First-principles data

AsBiNbTa (Pc) was studied in HISS, where its mean atomic volume equals 19.7 A^3/atom.
Within HSE06, AgCdCuGeS2Se2 (C2) is found to have a mean atomic volume of 23.2 A^3/atom.
Within r²SCAN+D3(BJ), As4Cl4SSe3 (Cm) is found to have a mean atomic volume of 24.9 A^3/atom.
Within PBEsol, Mo3Ti (P4/mmm) is found to have a mean atomic volume of 15.3 A^3/atom.
Within LDA, Al5P2As2Sb (I-4m2) is found to have a mean atomic volume of 22.5 A^3/atom.
Within MS-PBEl, half-Heusler MgPtSn is found to have a mean atomic volume of 20.8 A^3/atom.
Within PET-OMat-S+D3(BJ) (machine-learned potential), HOF (P212121) is found to have a mean atomic volume of 10.4 A^3/atom.
Na4Ni3Pd3 (Cm) was studied in r2SCAN (remark: doubtful), where its mean atomic volume equals 18.8 A^3/atom.
Au2SnSb (R-3m) was studied in MACE-MPA-0 (machine-learned potential), where its mean atomic volume equals 24.0 A^3/atom.
Within r²SCAN+rVV10, SnMo2S5Se (Cm) (-3% biaxial strain in the (001) plane) is found to have a mean atomic volume of 20.0 A^3/atom.
Ba2O5Sc2 (C2/m) was studied in SevenNet-l3i5 (machine-learned potential), where its mean atomic volume equals 17.2 A^3/atom.
Within HSE06, CaZnPH (R-3m) is found to have a mean atomic volume of 16.8 A^3/atom.
Within HSE06, GaNi8 (I4/mmm) (remark: doubtful) is found to have a mean atomic volume of 11.3 A^3/atom.
GeK2MgSe4 (I-42m) was studied in LDA, where its mean atomic volume equals 25.0 A^3/atom.
Within PBEsol, GaOSe2Y (P4/nmm) is found to have a mean atomic volume of 19.0 A^3/atom.
Within r2SCAN, In2Ga3As2Sb3 (R3m) (-0.5% biaxial strain in the (10-10) plane) is found to have a mean atomic volume of 28.6 A^3/atom.
AsK2Na (F-43m) was studied in PET-OMat-S (machine-learned potential), where its mean atomic volume equals 30.0 A^3/atom.
Within PBEsol, Mg3RuSc4 (P4/mmm) is found to have a mean atomic volume of 21.2 A^3/atom.
Within PET-MAD-S 1.6 (machine-learned potential), CSi2Sn (Fmm2) (+3.6% isotropic strain within the (001) plane) is found to have a mean atomic volume of 19.5 A^3/atom.
ordered Si0.5Ge0.25Sn0.25 (Cm) (uniaxial strain ε = -1.5% along [010]) was studied in r2SCAN, where its mean atomic volume equals 24.8 A^3/atom.
Within r²SCAN+D3(BJ), As2CsMg4P (P4/mmm) is found to have a mean atomic volume of 25.7 A^3/atom.
BaBr2CdO2Pb (Cm) was studied in HSE06, where its mean atomic volume equals 25.1 A^3/atom.
Ca2MgNAs (P4/mmm) was studied in SCAN, where its mean atomic volume equals 19.2 A^3/atom.
Within HSE06, Cu3RuTi4 (P4mm) is found to have a mean atomic volume of 14.5 A^3/atom.